Calculated properties

An Al$_{Si}$ center in α-quartz silica (lowest-energy configuration for each charge state) was studied in HSEsol (remark: not checked against measurements), where its lowest principal value of the elastic dipole (positive if it expands the crystal) (charge -1, Fermi level at the valence band top) equals 0.7 eV, its middle principal value of the elastic dipole (positive if it expands the crystal) (charge -1, Fermi level at the valence band top) equals 1.3 eV and its highest principal value of the elastic dipole (positive if it expands the crystal) (charge -1, Fermi level at the valence band top) equals 4.0 eV.

Mo(C$_6$H$_6$)(CO) adsorbed on O-precovered Mo(110) with 8.0 O atoms per nm² (surface cell area 1.12 nm²) was studied in rev-vdW-DF2 (remark: the layer rearranges into a higher form than its reference, and a lower one may exist), where its shortest bond from adsorbate Mo to surface Mo equals 2.58 Å, its shortest bond from adsorbate C to surface Mo equals 2.16 Å, its shortest bond from adsorbate O to surface Mo equals 2.15 Å, its longest Mo-C bond length within the adsorbate equals 2.41 Å, its longest C-C bond length within the adsorbate equals 1.43 Å and its C-O bond length within the adsorbate equals 1.33 Å.

gaseous GeFI3 (name: fluorotriiodogermane) was studied in ωB97M-V//ωB97X-D3(BJ) (remark: not checked against measurements; probably a little low, as the bonds to iodine come out too short), where its vertical electron affinity equals 1.46 eV and its anion vertical detachment energy equals 3.19 eV.

Within ωB97M-V//ωB97X-D3(BJ), the gas-phase dissociative electron attachment e⁻ + SiH2(NiPr2) → SiH2⁻ + NiPr2 (remark: not checked against measurements) is found to have a thermochemical threshold energy at 0 K of 1.83 eV.

a freestanding (110)-oriented tetragonal Hf$_{0.5}$Zr$_{0.5}$O$_2$ (P42/nmc) thin film with a thickness of 8 cation layers (indexed on a 3.6 × 3.6 × 5.2 Å cell, Hf and Zr in alternate planes, in-plane lattice relaxed, with areas as cut, bare) was studied in r2SCAN+rVV10 (remark: this method missed its lab check), where its change from the bulk in the spacing between cation layers 1 and 2 (counted from the surface, mean of both faces) equals 4.2 %, its change from the bulk in the spacing between cation layers 2 and 3 (counted from the surface, mean of both faces) equals 1.9 %, its change from the bulk in the spacing between cation layers 3 and 4 (counted from the surface, mean of both faces) equals 1.1 % and its change from the bulk in the spacing between cation layers 4 and 5 (counted from the surface, mean of both faces) equals 0.9 %.

The reaction Zn(HCOO)2* → Zn vacancy + Zn(HCOO)2(g) at a top Zn atom (originally bonded to 4 F and 1 O) on fluorinated (10-10) facet of wurtzite-phase ZnO carrying 11.9 F per square nanometre (1.34 nm² surface cell) was studied in RPBE//r2SCAN+rVV10 (remark: not checked against measurements; the surface is metastable, as it has a lower form), where its desorption energy of the etch product equals 0.89 eV.

the gas-phase reaction Al(CH3)ClF → AlF + CH3Cl was studied in RPBE//PBE0-D3(BJ) (remark: the same calculation in ωB97M-V missed its lab check on main-group barriers; a bond opens before this saddle, over an unknown barrier), where its activation enthalpy at 298 K (one step) equals 382.9 kJ/mol.

Within ωB97M-V//ωB97X-D3(BJ), the gas-phase dissociation Ir(Me-amd)(C2H4)⁻ → Ir(C2H4)⁻ + Me-amd (Me-amd: N,N'-dimethylacetamidinato) (remark: not checked against measurements; a ground state's spin is unsure; spin-contaminated) is found to have a dissociation energy at 0 K of 4.08 eV.

Within RPBE ΔSCF on r2SCAN+rVV10 geometries, an I atom (bonded to 3 Cu of the surface; one of 3 alike) of reacted SiI4 (split into ISi (on Cu) and 3 × I (on Cu)) on clean Cu(111) (θ = 1.14 nm⁻²) (remark: not checked against measurements; other products may be lower) is found to have a core-level I 3d5/2 binding-energy shift (relative to I bonded to Si in gaseous SiI4, after adding the adsorbate-free surface's work function) of -2.41 eV.

the gas-phase dissociation WF5(OEt)⁺ → WF5 + OEt⁺ (rearranged) was studied in ωB97M-V//ωB97X-D3(BJ) (remark: not checked against measurements; the ion is at best metastable), where its dissociation energy at 0 K equals -0.79 eV.

Within binary-encounter-Bethe (BEB) theory on Hartree-Fock orbitals with an ωB97M-V threshold, gaseous GaMe3(CO) (name: carbonyltrimethylgallium) (remark: not checked against measurements) is found to have a total electron-impact ionization cross section at 70 eV of 14.8 Å², a total electron-impact ionization cross section at 100 eV of 14.6 Å², a total electron-impact ionization cross section at 200 eV of 11.8 Å², a total electron-impact ionization cross section at 500 eV of 7.14 Å² and a total electron-impact ionization cross section at 1000 eV of 4.43 Å².

An Al$_{C}$ center in cubic C (carbon) in Fd-3m (charge 0, spin 1/2, about C3v symmetry, nucleus: C with 4 C at 1.50 to 1.56 Å, 1.5 Å from the atom with the most spin, mean of 3 alike) was studied in HSE06, where its principal ¹³C hyperfine value (smallest in size) equals -4.69 MHz, its principal ¹³C hyperfine value (middle in size) equals -14.2 MHz, its principal ¹³C hyperfine value (largest in size) equals -15.4 MHz and its core-polarization part of the isotropic ¹³C hyperfine coupling equals -1.87 MHz.

Within r2SCAN, a self-supporting film (orientation (112), thickness 0.45 nm) of tetragonal NbAs (niobium arsenide) in I4$_1$md ([11-1] transport at 300 K, 4 atomic planes, top and bottom surfaces differ, upper one terminated by Nb) (remark: not checked against measurements) is found to have a ballistic conductance per width (Fermi level shifted by -0.2 eV) of 2.77 G₀/nm, a ballistic conductance per width (Fermi level shifted by -0.1 eV) of 0.513 G₀/nm, a ballistic conductance per width (Fermi level shifted by +0.1 eV) of 0.454 G₀/nm and a ballistic conductance per width (Fermi level shifted by +0.2 eV) of 1.64 G₀/nm.

Within ωB97M-V//ωB97X-D3(BJ), gaseous Ta(SiCl3)Cl4 (name: tetrachloro(trichlorosilyl)tantalum) is found to have a change in the cation's energy on relaxing from the neutral's geometry (the cation is rearranged) of -1.49 eV and a change in the anion's energy on relaxing from the neutral's geometry (the anion is rearranged) of -0.67 eV.

an N vacancy near the interface of SiO2 on GaN(1-100) (6.2 Å into the GaN from interface 2, at a site bonded to 4 Ga) was studied in HSE06 (remark: one site in one model; this method missed its lab check), where its mass-weighted displacement ΔQ between the charge states (+3/+1) equals 7.9 amu^½ Å.

the gas-phase dissociative electron attachment e⁻ + SbMe2(SMe) → SbMe(SMe) + CH3⁻ was studied in PBE0-D3(BJ)//ωB97X-D3(BJ) (remark: not checked against measurements), where its thermochemical threshold energy at 0 K equals 2.42 eV.

Within PBE0-D3(BJ) on r2SCAN+rVV10 geometries, the reaction Ti-O + H2 → Ti-H + H-O of one molecule with one Ti-O bond in TiO$_2$ with an amorphous structure (avg. over 3 typical bond sites) (remark: barely checked against measurements; a learned potential made the glass; probably about 0.2 eV too low, to judge by coupled cluster on molecules; the search is unsure in glasses with a metal; reducing the cations instead may be far more favourable; at some sites the attacked bond doesn't fully break; at some sites it includes a lasting rearrangement of the glass) is found to have a transition-state energy (relative to the free gas and the empty glass) of 1.98 eV.

the cleavage of the Si–H bond in the SiGe cluster model Si(GeH$_3$)(OH)$_2$-H by aqueous F⁻ (associative attack at 1 molar etchant, with 3 more water molecules included explicitly) was studied in ωB97M-V/SMD//B3LYP-D4 (remark: this method missed its lab check), where its Gibbs energy of the reactant complex relative to the separated reactants (25 °C) equals 17.4 kJ/mol, its Gibbs energy of the first transition state relative to the separated reactants (Si-F forms, 25 °C) equals 33.5 kJ/mol, its Gibbs energy of the first intermediate relative to the separated reactants (adduct, 25 °C) equals 22.2 kJ/mol, its Gibbs energy of the second transition state relative to the separated reactants (Si-H breaks, 25 °C) equals 68.9 kJ/mol, its Gibbs energy of the second intermediate relative to the separated reactants (with the bond broken and a new group on the center, 25 °C) equals 55.3 kJ/mol and its Gibbs energy of the third transition state relative to the separated reactants (H transfer, 25 °C) equals 69.1 kJ/mol.

Within PBEsol, the band of the bend of GeH bonded to Ge and two Si (2 modes per cell) at the reacting site after the step SbH3(g) → SbH2* + H* (at the two atoms of one dimer (bare Ge and bare Ge)) on otherwise H-covered Si(001)-2×1 (2.4 nm² cell) (remark: not checked against measurements; the product may have lower forms) is found to have an infrared intensity (per cell, field normal to the surface) of 0.5 km/mol.

the CH$_3$NCH$_2$(a) → CH$_3$NCH(a) + H(a) step on the C49-TiSi$_2$(021) slab terminated by Si (bulk cell with a < c < b) was studied in r2SCAN+rVV10//rev-vdW-DF2 (remark: not checked against measurements), where its reaction energy (each species adsorbed separately) equals -0.13 eV.

A Fe$_{Hf}$ center in monoclinic hafnia in P2$_1$/c (charge 0, spin 2, about C1 symmetry, nucleus: O with 1 Fe at 2.06 Å and 3 Hf at 2.17 to 2.42 Å, 2.06 Å from the atom with the most spin) was studied in PBEsol on HSE06 geometries (remark: the ground state is unsure), where its isotropic ¹⁷O hyperfine coupling a equals -4.43 MHz, its axial ¹⁷O hyperfine coupling b (A∥ = a + 2b) equals 1.23 MHz, its quadrupole coupling eQVzz/h of ¹⁷O equals -3.46 MHz and its net spin on the atom (in its Voronoi cell) equals 0.049 electrons.

F_O in low-density a-InGaZnO$_4$ (5.24 g/cm³) (averaged over sites, E$_F$ = CBM, ½F$_2$ and ½O$_2$ references) was studied in DD-PBE0 (remark: a learned potential made the glass; not checked against measurements; some of its traps are shallow in r2SCAN, and may ionise in a larger cell), where its formation energy (charge -1) equals -0.19 eV.

C impurity at the coincidence-matched Ir(111)/Ta(110) (bcc) heterointerface (one solute atom per 0.77 nm², with Ta strained 0.8% and -1.3% to fit a 6:5 surface-cell match at 19.5° rotation) was studied in r2SCAN (remark: not checked against measurements; an idealized interface, with no sites tried inside the Ta), where its segregation energy from an interstitial site in bulk Ir (negative if bound) (most stable site) equals -2.68 eV.

Within RPBE//rev-vdW-DF2, *Ta(CH$_3$)$_3$Cl$_2$ → *Ta(CH$_3$)$_2$Cl$_2$ + *CH$_3$ on the Al-terminated (110) facet of Al$_3$Ta (remark: DFT didn't follow the whole path) is found to have an energy of the transition state relative to the gas-phase reactant of 1.06 eV.